Q: What does DFT (r2SCAN) give for an O atom (bonded to 2 In and 2 Zn; 3.41 Å from the defect) at interstitial H (charge +1; as a hydroxyl; nearest metals In at 2.6 Å, In at 2.7 Å, Zn at 2.8 Å, Zn at 3.0 Å and In at 3.1 Å) in amorphous InGaZnO4 of low density (5.53 g/cm³) (remark: such values missed their lab check; a learned potential made the glass)?
A: The quadrupole coupling C_Q of ¹⁷O is -1.29 MHz and the field-gradient asymmetry η is 0.59.